1. Si vacancy near the heterointerface of Si0.5Ge0.5 coherently grown on Si(001), depth 3.4 Å in Si (interface 1), site coordinated by 4 Si: HSE (remark: one site in one model; one charge is only metastable; this method missed its lab check) +2/+1 CTL relative to the Si0.5Ge0.5 VBM -0.41 eV, (+2/+1) charge transition level below the CBM of Si0.5Ge0.5 1.14 eV, +2/+1 trap level above the silicon valence band edge 0.10 eV, (+2/+1) charge transition level below the CBM of Si 1.02 eV, +1/0 CTL relative to the Si0.5Ge0.5 VBM -0.31 eV, (+1/0) charge transition level below the CBM of Si0.5Ge0.5 1.05 eV
2. H_i near the SiO2/Si0.5Ge0.5(001) interface, Si0.5Ge0.5 strained to Si, amorphous SiO2 layer, 1.8 Å away from interface 1, bonded to 1 silicon atom(s) when the charge is +1 and 1 when it is -1: HSE (remark: one site in one model; one charge is only metastable; this method missed its lab check) +1/0 CTL relative to the Si0.5Ge0.5 VBM -0.23 eV, (+1/0) charge transition level below the CBM of Si0.5Ge0.5 0.97 eV, +1/0 trap level above the valence band edge of amorphous SiO2 3.87 eV, EC − Et (+1/0, a-SiO2) 3.61 eV
3. interstitial H atom close to the interface of HfO2/SiO2 with Si0.5Ge0.5(001) pseudomorphically strained to Si, 6.7 Å into the Si0.5Ge0.5 from interface 1, the upper (001) face of Si0.5Ge0.5 against SiO2, bonded to 1 Ge + 1 Si at charge +1, bonded to 1 Si at charge -1: r²SCAN (remark: one site in one model; one charge is only metastable; the same calculation in HSE06 missed its lab check) 0/-1 CTL relative to the Si0.5Ge0.5 VBM -0.13 eV